Computed values

formula, space group, theory, result
cubic Cs4SrHg3F12, #229, r2SCAN shifted to the HSE06 gap, onset of direct absorption at 10 per μm 5.28 eV; direct absorption at 589 nm 0.00 per μm; efficiency of an ideal solar cell 0.5 μm thick by direct absorption 0.0 %
cubic CaCrF6, #225, r2SCAN+U shifted to the HSE06 gap, onset of direct absorption at 10 per μm 5.35 eV; direct absorption at 589 nm 0.00 per μm; efficiency of an ideal solar cell 0.5 μm thick by direct absorption 0.9 %
monoclinic Sr2IO5, #5, r2SCAN shifted to the HSE06 gap, onset of direct absorption at 10 per μm 1.94 eV; efficiency of an ideal solar cell 0.5 μm thick by direct absorption 6.5 %
cubic Ba2MnZrO6, #225, r2SCAN+U shifted to the HSE06 gap, onset of direct absorption at 10 per μm 3.79 eV; direct absorption at 589 nm 0.00 per μm; efficiency of an ideal solar cell 0.5 μm thick by direct absorption 0.6 %
cubic ZrOS, -, r2SCAN shifted to the HSE06 gap, onset of direct absorption at 10 per μm 4.28 eV; direct absorption at 589 nm 0.00 per μm; efficiency of an ideal solar cell 0.5 μm thick by direct absorption 0.0 %
cubic Ba2DyTaO6, #225, r2SCAN shifted to the HSE06 gap, onset of direct absorption at 10 per μm 5.47 eV; direct absorption at 589 nm 0.00 per μm; efficiency of an ideal solar cell 0.5 μm thick by direct absorption 0.0 %
cubic K2NpPuO6, #225, r2SCAN shifted to the HSE06 gap, onset of direct absorption at 10 per μm 3.55 eV; direct absorption at 589 nm 0.00 per μm; efficiency of an ideal solar cell 0.5 μm thick by direct absorption 3.6 %
cubic Y2(CO3)3, #199, r2SCAN shifted to the HSE06 gap, onset of direct absorption at 10 per μm 7.97 eV; direct absorption at 589 nm 0.00 per μm; efficiency of an ideal solar cell 0.5 μm thick by direct absorption 0.0 %
cubic Rb2LiPBr6, #225, r2SCAN+rVV10 shifted to the HSE06 gap, onset of direct absorption at 10 per μm 3.14 eV; direct absorption at 589 nm 0.00 per μm; efficiency of an ideal solar cell 0.5 μm thick by direct absorption 2.7 %
cubic Fr2LiYbCl6, #225, r2SCAN+rVV10 shifted to the HSE06 gap, onset of direct absorption at 10 per μm 3.81 eV; direct absorption at 589 nm 0.00 per μm; efficiency of an ideal solar cell 0.5 μm thick by direct absorption 1.2 %
cubic Fr2PoCl6, #225, r2SCAN shifted to the HSE06 gap+SOC, onset of direct absorption at 10 per μm 3.33 eV; direct absorption at 589 nm 0.00 per μm; efficiency of an ideal solar cell 0.5 μm thick by direct absorption 1.9 %
Rb2SrCdF6, Fm-3m, r2SCAN shifted to the HSE06 gap, onset of direct absorption at 10 per μm 8.34 eV; direct absorption at 589 nm 0.00 per μm; efficiency of an ideal solar cell 0.5 μm thick by direct absorption 0.0 %
cubic K2MnF6, #225, r2SCAN+U shifted to the HSE06 gap, onset of direct absorption at 10 per μm 6.64 eV; direct absorption at 589 nm 0.00 per μm; efficiency of an ideal solar cell 0.5 μm thick by direct absorption 0.0 %
cubic Cs2LiLaF6, #225, r2SCAN shifted to the HSE06 gap, onset of direct absorption at 10 per μm 9.86 eV; direct absorption at 589 nm 0.00 per μm; efficiency of an ideal solar cell 0.5 μm thick by direct absorption 0.0 %
cubic Cs2NaRhCl6, #225, r2SCAN+rVV10 shifted to the HSE06 gap, onset of direct absorption at 10 per μm 4.56 eV; direct absorption at 589 nm 0.00 per μm; efficiency of an ideal solar cell 0.5 μm thick by direct absorption 1.3 %
cubic Ra2AcUO6, #225, r2SCAN+U shifted to the HSE06 gap, onset of direct absorption at 10 per μm 5.47 eV; direct absorption at 589 nm 0.00 per μm; efficiency of an ideal solar cell 0.5 μm thick by direct absorption 0.1 %